DFT results

bulk tetragonal (P42/nmc) HfO2, clamped to the polar phase's lattice in its (100) plane, pseudocubic indices, fourfold axis in the plane along the polar phase's long axis; RPBE on r²SCAN+rVV10 geometries (remark: not checked against measurements); energy relative to the polar phase at that lattice: 84 meV per formula unit
bulk tetragonal (P42/nmc) Hf0.5Zr0.5O2, ordered alloy, clamped to the polar phase's lattice in its (100) plane, pseudocubic indices, fourfold axis in the plane along the polar phase's long axis; r²SCAN+rVV10 (remark: not checked against measurements); energy relative to the polar phase at that lattice: 63 meV per formula unit